1. tetragonal SiC3 (space group P-4m2): GGA-PBE computed energy gap 1.29 eV
2. Co3NiSi4 (space group P21): GGA-PBEsol (remark: doubtful: it includes the strain energy of another functional's geometry) enthalpy of formation -0.68 eV atom⁻¹